PBEsol predicts that tetragonal SrMgTi2N4 (space group P4mm) has a volume per atom of 13.3 Å3/atom.

SCAN gives trigonal GeGaBiSe (space group P3m1) an electron effective mass m* of 0.19 m0.

rev-vdW-DF2 predicts that trigonal NbW3S7Se (space group P3m1) (pressurized to 1 GPa) has a volumetric change of -2.053 %.

PBEsol gives monoclinic CrMnSe4 (space group C2/m) an average DOS within approximately ±0.2 eV of the Fermi level of 0.360 states/eV per atom, a spin polarisation in the vicinity of the Fermi level of 59.41 % and a maximum spin magnetic moment on a single atom of 3.321 Bohr magnetons.

r2SCAN predicts that tetragonal Li5PTe (space group P4/mmm) has an electron effective mass m* of 0.41 m0.

PBEsol gives tetragonal Zr5PtFe4 (space group P4/mmm) ((110)-layered antiferromagnetic order) a volume per atom of 15.8 Å3/atom.

optPBE-vdW predicts that monoclinic Co3Pt2Cu (space group C2/m) (-2.25% biaxial strain parallel to (001)) has an average DOS within approximately ±0.2 eV of the Fermi level of 0.855 states/eV per atom, a spin polarisation in the vicinity of the Fermi level of -62.48 % and a maximum spin magnetic moment on a single atom of 1.773 Bohr magnetons.

PBEsol gives tetragonal Ru2NiAl2 (space group I4mm) (uniaxial strain ε = +1.2% along [001]) an average DOS within approximately ±0.2 eV of the Fermi level of 1.110 states/eV per atom, an energy relative to the unstrained structure of 0.949 meV atom⁻¹ and an applied uniaxial stress (σ > 0 for tension) of 1.806 GPa.